Crystal & Space group & Theory & Remark & Energy of formation [eV/atom] \\
\hline
Sc6ZnSb2 & P-62m & r2SCAN & - & -0.67 \\
Fe4Bi2O9 & Pbam & r2SCAN & not the ground state & -1.48 \\
NiNbSi2 & P4/nmm & PBEsol & - & -0.66 \\
Cd5S2SeTe2 & Cm & LDA & doubtful: it includes the strain energy of another functional's geometry & -0.49 \\